Crystal & Space group & System & Theory & Result \\
\hline
Mo4S3Te5 & Cm & Cl substituting for S (site 3 of 3), 1 in 6 & rVV10 & calculated gap between filled and empty levels 0.000 eV \\
C (carbon) & C2/m, monoclinic & neutral single vacancy (VC) (site 2 of 2), 36-atom cell & rev-vdW-DF2 & mean outward shift of the defect site's first shell of neighbours 0.047 Å; largest shift of a host atom 0.092 Å \\
CuNi$_{2}$Co$_{2}$ & R-3m, rhombohedral & - & EAM (force field) & lowest optical phonon at the zone centre (negative if imaginary) 77.84 cm⁻¹ \\
hexagonal titanium diboride & - & neutral O interstitial ($\mathrm{O_{i}}$), 24-atom cell & r2SCAN meta-GGA & largest shift of a host atom 0.213 Å \\
ordered In$_{0.5}$Al$_{0.5}$N & - & (11-20)-oriented film, about 8 Å thick (on the ordered crystal's own axes), with Ga for the outermost In & HSE06 hybrid DFT & ionization potential 6.34 eV \\
Al$_{2}$NP & R3m, rhombohedral & - & DFT (PBE) & energy of formation -0.65 eV per atom \\
LiCa3MgB3N6 & R-3m & - & PET-OMat-S (machine-learned potential) & shear modulus (Hill average) 65.67 GPa; Young's modulus (Hill average) 158.5 GPa; highest zone-centre vibration of the computed cell 1747 cm⁻¹; Poisson's ratio (Hill average) 0.207; longitudinal speed of sound in a polycrystal 8.276 km/s; transverse speed of sound in a polycrystal 5.032 km/s \\
Al$_{4}$Eu(100) surface & I4/mmm, tetragonal & 4.3 Å film & DFT (PBE) & mean distance to the nearest neighbour 2.797 Å; distance between the film's outermost nuclei 2.512 Å; shortest distance between two atoms 2.658 Å \\